{"formula": "In₂SbP", "sg": "P-4m2", "xc": "revPBE+D3(BJ)", "energy of mixing from InSb and InP in the F-43m structure [meV/atom]": 46.85}